Simulation summary

We ran r2SCAN+rVV10 on tetragonal (P42/nmc) HfO2 with Ti on 6.25% of the cation sites (clamped to the polar phase's (111) plane at -3% biaxial strain, in its own lowest orientation, one quasi-random Hf30Ti2O64 cell) (remark: the tetragonal cell is distorted, and is tetragonal only on average) and found that its mean Bader net atomic charge on titanium is 2.34 e, its mean Bader net atomic charge on hafnium is 2.73 e and its mean Bader net atomic charge on oxygen is -1.35 e.